When the S_{O}–V_{O} complex in wurtzite zinc(II) oxide (space group P6_3mc) (net spin 1 μB at charge +1 and 0 μB at charge 0) is calculated with HISS (remark: one charge is never the lowest (negative U); this method missed its lab check), the (+/0) defect level above the top of the valence band is 2.05 eV and the (+/0) defect level below the bottom of the conduction band is 1.41 eV.

When the Be_{Al} defect in gallium aluminum arsenide Ga7AlAs8 (space group F-43m) (an ordered alloy) is calculated with DD-RSH-CAM + a hydrogenic model with r²SCAN's band mass (remark: spin-orbit coupling matters here, and is left out; this method missed its lab check), the (0/-) defect level above the top of the valence band is 0.04 eV and the (0/-) defect level below the bottom of the conduction band is 1.67 eV.

When an extra Rh atom in amorphous GeSe (mean over cells' lowest sites) is calculated with PBEsol on r²SCAN geometries (remark: not checked against measurements; a learned potential made the glass), the (3+/+) defect level above the top of the valence band is 0.01 eV.

We ran G0W0 from r²SCAN + r²SCAN+rVV10 relaxation energies on the Ti_{i} defect in rock-salt lead(II) selenide (remark: a lower state may be missing; spin-orbit coupling matters here, and is left out; less sure for a partly filled d or f shell; a charge may not be stable; not converged with the cell's size; not checked against measurements) and found that its (4+/3+) defect level above the top of the valence band is 0.69 eV.

When the Cl_{O}–Sc_{Zr} complex in monoclinic zirconium dioxide (in its lowest form at each charge) is calculated with DD-r²SCAN (remark: not checked against measurements), the (0/-) defect level above the top of the valence band is 5.47 eV, the pressure coefficient of the (0/-1) transition level relative to the valence band maximum is 21 meV/GPa and the pressure coefficient of the energy separation from the (0/-1) level up to the CBM is -19 meV/GPa.

We ran r²SCAN with HSE06 band edges + a polaron self-interaction correction on the B_{i} defect in ceria (cerium dioxide) (remark: r2SCAN misplaces the host's 4f levels; a lower state may be missing; the host's gap may be too narrow) and found that its (3+/2+) defect level above the top of the valence band is 2.91 eV and its (3+/2+) defect level below the bottom of the conduction band is 0.72 eV.

When interstitial Ru in rhombohedral Sb2Te3 (space group R-3m) is calculated with HSE06 (remark: an unsure finite-size correction; a lower state may be missing; spin-orbit coupling matters here, and is left out; less sure for a partly filled d or f shell; a charge may not be stable; this method missed its lab check), the (+/2-) defect level above the top of the valence band is 0.24 eV.

We ran r2SCAN on the W_{Hf}–Y_{Hf} complex in monoclinic hafnia (space group P2_1/c) (in its lowest form at each charge) (remark: not checked against measurements) and found that its (+/0) defect level above the top of the valence band is 2.46 eV, its pressure coefficient of the (+1/0) transition level relative to the valence band maximum is 10 meV/GPa and its pressure coefficient of the energy separation from the (+1/0) level up to the CBM is -5 meV/GPa.

We ran HISS on the Pb_{Zn} defect in zinc-blende ZnSe (net spin 0 μB at charge +2 and 1 μB at charge +1) (remark: this method missed its lab check) and found that its (2+/+) defect level above the top of the valence band is 0.66 eV and its (2+/+) defect level below the bottom of the conduction band is 2.20 eV.

We ran HSE06 on vanadium incorporated on the Al sublattice in rhombohedral aluminium fluoride (remark: less sure for a partly filled d or f shell; the host's gap may be too narrow; this method missed its lab check) and found that its (+/0) defect level above the top of the valence band is 3.46 eV, its (+/0) defect level below the bottom of the conduction band is 7.08 eV, its (0/-) defect level above the top of the valence band is 7.30 eV and its (0/-) defect level below the bottom of the conduction band is 3.24 eV.

We ran HSE06 on Sr on Al's site in MgAl2O4 spinel (space group Fd-3m) (remark: a lower state may be missing; the host's gap may be too narrow; not checked against measurements) and found that its (+/0) defect level above the top of the valence band is 0.52 eV, its (+/0) defect level below the bottom of the conduction band is 6.66 eV, its (0/-) defect level above the top of the valence band is 1.02 eV and its (0/-) defect level below the bottom of the conduction band is 6.16 eV.

When the N_{O}–P_{Ge} complex in α-quartz germania (space group P3_121) (in its lowest form at each charge) is calculated with DD-r²SCAN (remark: the pair may not be bound; not checked against measurements), the (+/0) defect level above the top of the valence band is 3.32 eV, the pressure coefficient of the (+1/0) transition level relative to the valence band maximum is 3 meV/GPa and the pressure coefficient of the energy separation from the (+1/0) level up to the CBM is 45 meV/GPa.

When the Sb_{Ga} defect in zinc-blende gallium antimonide (net spin 0 μB at charge +2 and 1 μB at charge +1) is calculated with HISS (remark: this method missed its lab check), the (2+/+) defect level above the top of the valence band is 0.52 eV and the (2+/+) defect level below the bottom of the conduction band is 0.56 eV.

We ran G0W0 from r²SCAN + r²SCAN relaxation energies on interstitial N in MgZnO2 (space group Pmc21) (an ordered alloy) (remark: a lower state may be missing; the host's gap may be too narrow; not converged with the cell's size; not checked against measurements) and found that its (0/-) defect level above the top of the valence band is 3.91 eV.

When Mg on Si's site next to interstitial F in 4H-SiC (space group P63mc) (on the hexagonal site of Si, net spin 0 μB at charge -1 and 1 μB at charge -2, in a metastable form at charge -1) is calculated with DD-r²SCAN (remark: one charge is never the lowest (negative U)), the (-/2-) defect level above the top of the valence band is 2.13 eV and the (-/2-) defect level below the bottom of the conduction band is 1.37 eV.

When the Ni_{i} defect in Al8SbAs7 (space group F-43m) (an ordered alloy) is calculated with G0W0 from r²SCAN + r²SCAN relaxation energies (remark: a lower state may be missing; less sure for a partly filled d or f shell; not converged with the cell's size; not checked against measurements), the (+/0) defect level above the top of the valence band is 0.60 eV.

We ran r²SCAN+rVV10 with HSE06 band edges on interstitial Cu in stibnite Sb2S3 (space group Pnma) (remark: a lower state may be missing; less sure for a partly filled d or f shell; a charge may not be stable) and found that its (3+/+) defect level above the top of the valence band is 0.10 eV and its (3+/+) defect level below the bottom of the conduction band is 1.73 eV.

When Ir interstitial in a-Ta3N5 (mean over cells' lowest sites) is calculated with r²SCAN+rVV10 on r²SCAN geometries (remark: not checked against measurements; a learned potential made the glass; charge or spin leaves the guest in some cells; a charge between them is left out, as it didn't stay on the guest), the (+/-) defect level above the top of the valence band is 1.35 eV.

When Al on As's site in zinc-blende AlAs (space group F-43m) (net spin 2 μB at charge +2 and 3 μB at charge +1) is calculated with HSE06 (remark: one charge is never the lowest (negative U)), the (2+/+) defect level above the top of the valence band is 0.07 eV and the (2+/+) defect level below the bottom of the conduction band is 2.02 eV.

When the Ca_{In} defect in wurtzite indium(III) nitride is calculated with r²SCAN with HSE06 band edges + a polaron self-interaction correction (remark: an unsure finite-size correction; may be too deep; this method missed its lab check), the (0/-) defect level above the top of the valence band is 0.21 eV and the (0/-) defect level below the bottom of the conduction band is 0.46 eV.

When Si on As's site next to a vacancy of Ga in zinc-blende GaAs (space group F-43m) (net spin 0 μB at charge 0 and 1 μB at charge -1) is calculated with HSE06 (remark: it has rearranged away from the named sites; the same atoms are lower as another defect; one charge is never the lowest (negative U)), the (0/-) defect level above the top of the valence band is 0.68 eV and the (0/-) defect level below the bottom of the conduction band is 0.67 eV.

We ran HSE06 on the Ta_{i} defect in alpha-aluminum oxide (in its lowest form at each charge) (remark: the same atoms are lower as another defect; a doubtful state; not checked against measurements) and found that its (4+/3+) defect level above the top of the valence band is 3.85 eV, its pressure coefficient of the (+4/+3) transition level relative to the valence band maximum is 3 meV/GPa and its pressure coefficient of the energy separation from the (+4/+3) level up to the CBM is 49 meV/GPa.

We ran r²SCAN+rVV10 on r²SCAN geometries on an extra Ni atom in amorphous ZrSiO4 (mean over cells' lowest sites) (remark: not checked against measurements; a learned potential made the glass; charge or spin leaves the guest in some cells; an electronic state is unsure; inside a band) and found that its (3+/2+) defect level above the top of the valence band is -0.04 eV.

When the Li_{Ga}–Si_{Ga} complex in wurtzite gallium(III) nitride (space group P6_3mc) (in its lowest form at each charge) is calculated with r2SCAN (remark: its two charges lie on unlike sites or axes; not checked against measurements), the (+/0) defect level above the top of the valence band is 0.02 eV, the pressure coefficient of the (+1/0) transition level relative to the valence band maximum is 1 meV/GPa and the pressure coefficient of the energy separation from the (+1/0) level up to the CBM is 34 meV/GPa.